Compound & Symmetry & System & Functional & Remark & Result \\
\hline
Co2 Fe1 & C2/m, monoclinic & (001) slab, 4.0 Å thin film & hybrid DFT (HSE06) & doubtful: it includes the strain energy of another functional's geometry & E$_{surf}$ 2.40 J/m^2 \\
Cl1 H1 Sc1 & R$\bar{3}$m, rhombohedral & Bi atom occupying a Sc lattice site, 1 in every 8 substituted & r2SCAN+D3(BJ) & - & near-Fermi-level density of states (DOS, window half-width ≈ 0.4 eV) 0.162 states/eV per atom \\